Simulation summary

Au8InSn2 (C2/m), -2.25% biaxial strain in the (001) plane / r2SCAN meta-GGA / density of states within about 0.4 eV of the Fermi energy: 0.323 states/eV per atom
Pt₁₈Fe₄CrV (I4/mmm), -1.6% (001) biaxial strain / r2SCAN meta-GGA (remark: not the ground state) / density of states within about 0.4 eV of the Fermi energy: 0.788 states/eV per atom / spin polarisation of the electronic states near the Fermi level: -2.25 % / maximum local spin moment: 3.597 Bohr magnetons / strain energy per atom: 8.037 meV per atom / average in-plane stress (tensile positive): -5.744 GPa